Simulation summary

O5PV (P4/nmm, tetragonal) by DFT (LDA) (remark: doubtful: it relaxed to a cell whose proportions differ from the given one's by over 8%) -> mean electron effective mass 1.61 electron masses